Computed values

monoclinic Al₂NP in Cm
functional: TASK
electron effective mass m*: 0.38 m₀

Li2CdSiS4 in I-4
functional: MS-PBEl
electron effective mass m*: 0.41 m₀

triclinic Cs₂ThH₂S₄ in P1̄
functional: PBEsol
remark: doubtful
electron effective mass m*: 0.75 m₀

rhombohedral Pb₄SnSe₄Te in R3̄m
functional: AM05
remark: doubtful
electron effective mass m*: 0.12 m₀

rhombohedral Ta₂WMoO₁₁ in R3m
functional: HISS
electron effective mass m*: 0.73 m₀

ScInCrWO8 in P3m1
functional: PBEsol
electron effective mass m*: 2.06 m₀

orthorhombic Ba₂SrTi₂O₇ in Cmmm
functional: r²SCAN
electron effective mass m*: 0.67 m₀

triclinic Bi₃SbP₄S₄ in P1
functional: rVV10
electron effective mass m*: 0.20 m₀

monoclinic ZnHgSSe in Cc
functional: PBEsol
remark: doubtful: the gap is so narrow that the bands may be inverted
electron effective mass m*: 0.03 m₀

triclinic Mg₂AlGa₃S₄Se₄ in P1
functional: r²SCAN
electron effective mass m*: 0.26 m₀

monoclinic HfTeSe₄ in P2/m, 2D sheet, 2 monolayers
functional: vdW-DF2
electron effective mass m*: 0.19 m₀

tetragonal Cs₂TeI₄ in I4/mmm
functional: PBEsol+D3(BJ)
electron effective mass m*: 0.61 m₀

monoclinic KSnFBr₂ in P2₁/m, 2D sheet, 2 monolayers
functional: vdW-DF2
electron effective mass m*: 0.48 m₀

monoclinic LuWN₃ in C2/c
functional: optPBE-vdW
electron effective mass m*: 1.34 m₀

monoclinic CuIrS₂ in P2₁/m
functional: PBEsol
electron effective mass m*: 0.36 m₀

orthorhombic SrCaMgPBi in Cmc2₁
functional: PBEsol
electron effective mass m*: 0.29 m₀

PbO in P63mc, sheet, 2 layers
functional: rVV10
electron effective mass m*: 0.63 m₀

trigonal RbMgCrBr₆ in P312
functional: PBEsol
remark: doubtful
electron effective mass m*: 4.29 m₀

Sb2S2Te in R3m
functional: HISS
electron effective mass m*: 0.98 m₀

orthorhombic BaSrCa₆Se₈ in Imm2
functional: PBEsol
electron effective mass m*: 0.39 m₀

monoclinic Tl₂ZrCl₄Br₂ in C2/m
functional: HLE17
electron effective mass m*: 3.08 m₀

orthorhombic ScSeCl in Pmmn, 2D sheet, 3 monolayers
functional: LDA
remark: doubtful
electron effective mass m*: 0.69 m₀

CsRb2Cr3Se6 in Cm
functional: PBEsol+U
remark: doubtful
electron effective mass m*: 0.38 m₀

Sr2SeBr2 in R-3m
functional: rVV10
electron effective mass m*: 0.64 m₀